Simulation summary

O2 adsorbed on 4H-SiC(000-1), with one H on each top C atom, coverage 1.02 per nm², intact | r2SCAN+rVV10 (remark: the gap nearly closes, so it's sensitive to the cell and method; at best metastable, as a reacted form is lower in r2SCAN+rVV10) | shortest nonbonded O···H distance between adsorbate O and surface H: 2.76 Å | largest change in O–O bond distance upon adsorption: 0.001 Å